First-principles data

Crystal & Symmetry & System & Method & Remark & Result \\
\hline
diffusion of the pair of substitutional Ru and a vacancy on Al sites along the Σ5 (310)[001] symmetric tilt grain boundary in CsCl-type IrAl & - & - & GGA-PBEsol & not checked against measurements; a path might leave an antisite behind; not relaxed in its magnetic state & migration activation energy E$_a$,m parallel to [1$\bar{3}$0] 4.79 eV; migration barrier along the easiest direction, referenced to bulk -2.80 eV; migration barrier in the easiest direction minus the bulk's, plus the segregation energy -3.67 eV \\
IGZO & P2/m, No. 10 & $\mathrm{W_{In}}$–$\mathrm{Hf_{In}}$ complex, ordered cations, on the In site with 6 O neighbours (mean 2.19 Å) and the In site with 6 O neighbours (mean 2.19 Å), spin 1 μB at q = +3 and 2 μB at q = +2, metastable configuration at q = +2 & DD-r²SCAN & the pair isn't bound at some charges; such values missed their lab check & full width at half maximum of the emission band at 0 K for hole capture at charge +2 0.51 eV \\
bare Ir(111) & - & ordered monolayer of the amine C6H7N (R-NH2 → RNH2*, R = phenyl), 3.93 molecules per nm², 2 per cell & BEEF-vdW on rev-vdW-DF2 geometries & not checked against measurements; a thicker slab probably binds a little more strongly & reaction energy per molecule relative to the uncoated surface and gas-phase molecules (negative = favorable) -0.70 eV \\
shorted metal-ferroelectric-metal structure of Pca2_1 ZrO$_2$(001) with W(110) as top and bottom electrodes & - & 8 cation planes thick, bcc W strained to fit the film, abrupt single-domain model, polarization counted from cubic fluorite, with 1/2 O removed and 1/2 F added for each outermost cation at its top interface, polarized away from the top interface & RPBE on r²SCAN+rVV10 geometries & not checked against measurements & out-of-plane electric field in the film (negative when opposite to the polarization) 2.8 MV/cm \\
C$_2$H$_2$* → CHC* + H* step on a η2-CuAl(001) slab with Al/Cu termination, Miller indices referred to axes b < c < a & - & - & harmonic transition-state theory on r²SCAN+rVV10//rev-vdW-DF2 & the same calculation in rev-vdW-DF2 missed its lab check on barriers & lg(k$_{fwd}$/s⁻¹) at 200 °C -2.3; lg(k$_{fwd}$/s⁻¹) at 300 °C 0.4; lg(k$_{fwd}$/s⁻¹) at 400 °C 2.3; log10 of the site-normalized backward rate constant in s⁻¹ at unit coverages, 300 °C 6.5; log₁₀ of the surface reaction probability per collision from the gas phase at 300 °C 0.0 \\
amorphous phase of In-Ga-Zn-O with 2:1:1 cation stoichiometry & - & In atom (with a share of the trapped electrons; neighbours O at 2.20, 2.20, 2.25, 2.29 and 2.37 Å; nearest metal In at 2.78 Å; 3.38 Å from the defect) at interstitial H (charge -1; as a hydroxyl; nearest metals In at 2.4 Å, Ga at 2.5 Å, In at 2.8 Å, In at 2.8 Å and In at 3.2 Å) & r²SCAN & a learned potential made the glass; it may ionize in a larger cell; metals trap two of the electrons, and in HSE06 such forms are almost never as stable as charge +1; includes a lasting rearrangement of the glass & gain ΔN$_s$ in sphere-integrated s-state occupation, referenced to the same atom in the defect-free system 0.11 \\
bare Al(111) & - & band of the C-O stretch of CO bonded to Mo (the lower in wavenumber of 2 such; 4 modes per cell) at the reacting site after the step Mo(CO)6 → Mo(CO)5* + CO*, 1.1 nm² cell & rev-vdW-DF2 & not checked against measurements; the product may have lower forms & I$_{IR}$ per cell (E ⊥ surface) 42 km/mol \\
wurtzite gallium(III) nitride & P6$_3$mc, No. 186 & $\mathrm{Ga_{i}}$–$\mathrm{P_{N}}$ complex, charge +3, Cs symmetry, local vibrational mode: the 3rd highest of 3, in a phonon gap & PBEsol at r²SCAN's lattice & its lab check passed, but had no case like this & harmonic wavenumber ν̃ 398 cm-1 \\
clean (010) face of orthorhombic NiSi (Pnma, shortest axis b) & - & C atom (bonded to H and 2 C, and to Ni of the surface) of intact adsorbed Ru(EtCp)2, coverage 0.44 × 10¹⁴ cm⁻² & RPBE ΔSCF on r²SCAN+rVV10 geometries & not checked against measurements; the thin slab distorts; the surface is metastable, as it has a lower form; partly dissociated, with a bond stretched by over 18% & carbon 1s core-electron binding energy plus the adsorbate-free surface's work function, relative to C bonded to H, 2 C and Ru in gas-phase bis(ethylcyclopentadienyl)ruthenium(II) (1.43, 1.43 and 2.18 Å from its heavy neighbours) -1.12 eV \\
aqueous cleavage of the Ge-Ge bond of Ge(OGeH$_3$)$_2$(GeH$_3$)-GeH$_3$ (a cluster model of germanium under its native oxide) by HF$_2$⁻ & - & direct reaction in 1 M etchant without forming an adduct, 3 extra explicit solvent waters & LC-ωPBE-D3(BJ)/SMD//B3LYP-D4 & this method missed its lab check; ωB97M-V's barriers for Ge and SiGe are far above those from measured etch rates & overall free-energy barrier ΔG‡ (25 °C, largest climb from the reactants or any earlier minimum) 141.1 kJ mol⁻¹; per-bond log10 TST rate (rate in s⁻¹) for 1 M etchant at T = 25 °C -11.9 \\
2-atom Pt cluster on β-Si$_3$N$_4$(10$\bar{1}$0) with 4.5 NH$_2$ and 4.5 NH per nm² & - & no reaction with the surface & rev-vdW-DF2 & the same calculation in r2SCAN+rVV10 missed its lab check; may include a change of the surface itself; an atom lies within the surface; a lower flat form between the capping groups may have been missed & E(heaped or upright) − E(flat-lying) 0.10 eV \\
alpha-quartz silicon dioxide & P3$_2$21, No. 154 & $\mathrm{B_{i}}$, total magnetic moment 1 μB for q = +2 and 0 μB for q = +1, metastable configuration at q = +1 & HSE & one charge is never the lowest (negative U); one vibration describes it poorly; such barriers missed their lab check, and real ones can be far lower & classical barrier to electron trapping by the defect in charge state +2, from configuration-coordinate curves 1.52 eV; Marcus activation energy for electron capture by the defect in charge state +2 0.16 eV; classical barrier for hole capture at charge state +1 (configuration-coordinate diagram) 0.04 eV; Marcus barrier height for hole trapping at the defect with charge +1 0.06 eV \\